Calculated properties

Compound & System & Theory & Remark & log10(R_W(110)/R_TiO$_{2}$) for uptake at 150 °C \\
\hline
clean W(110) vs. amorphous TiO$_{2}$ with 4.1 OH/nm² & initial uptake of tetrakis(dimethylamido)hafnium after the inhibitor acetylacetone (enol) (100 Pa; a full layer wherever it stays), precursor partial pressure 10 Pa & transition-state theory on r²SCAN+rVV10 (no better than guessing on published processes) & this method missed its lab check on sticking probabilities; first steps on ideal surfaces, not a film's selectivity; one patch of a glass that a learned potential made; this approach missed its lab check on selectivity; uptake on W(110) may be too high & -16.5 \\